Simulation summary

MACE-MPA-0 (machine-learned potential) run on AlTaO4 [Pbcn], +1.6% biaxial strain in the (010) plane finished: lowest optical phonon at the zone centre (negative if imaginary) = 72.17 cm⁻¹